DFT results

formula; space group; case; functional; remark; result; observed
GeIn2P4Sn; Fmm2; neutral Ge vacancy defect, 32-atom cell; hybrid DFT (HSE06); -; density of states within about 0.4 eV of the Fermi level 0.106 states/eV per atom; -
AgCu2Mg3; P4/mmm; neutral Cu vacancy defect, 24-atom cell, from the pure elements; DFT (LDA); doubtful: it includes the strain energy of another functional's geometry; formation energy 0.40 eV; -
C2GeSi; Cm; -; DFT (r2SCAN); -; energy of mixing from SiC and GeC in the P63mc structure 6.423 meV/atom; -
AlCoSi; P21/m; -; DFT-PBEsol; doubtful: the average over energy may be far from the value at the Fermi level itself, and can even change the other way; density of states within about 0.4 eV of the Fermi level 0.457 states/eV per atom; -
GeRuTi; Pnma; As substituting for Ge, 1 in 8; DFT (r2SCAN); -; density of states within about 0.4 eV of the Fermi level 0.487 states/eV per atom; -
AuNb2Ta3; P4/mmm; neutral Nb-on-Au antisite, 24-atom cell; vdW-DF-cx; -; density of states within about 0.4 eV of the Fermi level 0.938 states/eV per atom; -
CaPdIn5; P4/mmm; neutral N interstitial, 28-atom cell; rev-vdW-DF2; -; density of states within about 0.4 eV of the Fermi level 0.380 states/eV per atom; -
(110)-oriented AgPdSc2 surface; P4/mmm; 11.7 Å film; DFT (LDA); doubtful: the k-mesh, or the interpolation on it, may be too coarse; density of states within about 0.2 eV of the Fermi level 0.889 states/eV per atom; -
YSi3; I4/mmm; Ru substituting for Y (17-fold site), 1 in 8; r²SCAN+rVV10; doubtful; substitution energy 2.54 eV; -
NbSe6Zr2; -; I substituting for Se (next to 1 Nb and 2 Zr) in a sheet, 1 in 18; GFN1-xTB (tight binding); doubtful: the cells may differ in a second way, such as a distortion that only some of them made, so their differences needn't come from the stated change; density of states within about 0.4 eV of the Fermi level 0.696 states/eV per atom; -
Ge3Ni4SiZr3; Imm2; -; SG4; -; "density of states within about 0.4 eV of the Fermi level 0.451 states/eV per atom; energy of mixing from Zr3Ni4Ge4 and Zr3Ni4Si4 in the Immm structure 12.33 meV/atom"; -
AgCaPt4; F-43m; neutral Ag-on-Pt antisite, 24-atom cell; DFT (r2SCAN); -; density of states within about 0.4 eV of the Fermi level 0.521 states/eV per atom; -
(100)-oriented Br3KSn surface; Cmcm; 8.6 Å film; HLE16; -; calculated smallest direct gap 2.965 eV; -
La3IrNi2Sn3; P-62m; -; DFT-PBEsol; without LO-TO splitting; highest zone-center phonon frequency 183 cm⁻¹; -
Se2Te3Zn5; Imm2; -; DFT-PBEsol; -; "hole mass (harmonic mean over directions) 0.364 m_e; shear modulus (Hill average) 25.73 GPa; Young's modulus (Hill average) 66.80 GPa; Poisson's ratio (Hill average) 0.298; longitudinal speed of sound in a polycrystal 3.983 km/s"; -
PtCu3; P63/mmc; (0001) surface, 10.6 Å film; r²SCAN+SOC; doubtful; density of states within about 0.2 eV of the Fermi level 0.412 states/eV per atom; -
SrMnSb2; P4/nmm; -; PBEsol+DMFT; not the ground state; "largest lasting moment of a d shell in the paramagnet 3.867 μB; largest instantaneous moment of a d shell 3.949 μB"; -
(010)-oriented PtSrZn surface; Pnma; 6.7 Å film; hybrid DFT (HSE06); doubtful; work function 3.17 eV; -
tetragonal HfO3Sr; -; Mg substituting for Sr, 1 in 6; hybrid DFT (HSE06); -; "calculated widest gap near the Fermi level 5.700 eV; calculated gap between filled and empty levels 5.700 eV"; undoped HfO3Sr (cubic perovskite, Pm-3m): band gap = 6.1 eV
TlHfS2F; P21/m; (010) surface, 7.3 Å film; HSE12; -; electron affinity 3.08 eV; -
(100)-oriented Ga2Mg4Sr surface; Cmmm; 9.0 Å film; DFT-PBEsol; doubtful; density of states within about 0.2 eV of the Fermi level 0.518 states/eV per atom; -
Sr2SnO4; Pbam; neutral Sr interstitial, 28-atom cell; DFT (LDA); -; calculated gap between filled and empty levels 0.063 eV; -
VW; Imma; -; DFT (r2SCAN); -; "density of states within about 0.2 eV of the Fermi level 0.832 states/eV per atom; mean Fermi velocity 4.661 10⁵ m/s"; -
AlHf2Nb; Cmcm; neutral Nb-on-Hf antisite, 32-atom cell; hybrid DFT (HSE06); -; density of states within about 0.4 eV of the Fermi level 0.692 states/eV per atom; -